| Crystal | Symmetry | Case | Method | Distance between the Al-Al neighbours that the load stretches most (at 0% shear strain) [Å] | Distance between the Al-Al neighbours that the load stretches most (at 1.4% shear strain) [Å] | Distance between the Al-Al neighbours that the load stretches most (at 3.5% shear strain) [Å] | Distance between the Al-Al neighbours that the load stretches most (at 7% shear strain) [Å] | Distance between the Al-Al neighbours that the load stretches most (at 10.5% shear strain) [Å] | Distance between the Al-Al neighbours that the load stretches most (at 14% shear strain) [Å] |
|---|---|---|---|---|---|---|---|---|---|
| cubic scandium trialuminide | Pm-3m | L12, (111)[-1-12] shear, remaining stress components relaxed to zero | r²SCAN | 2.887 | 2.897 | 2.914 | 2.948 | 2.990 | 3.043 |